First-principles data

## Ru3Co2Ni [Cmmm, #65]
GGA-PBEsol results
net spin moment: 0.33 μB/atom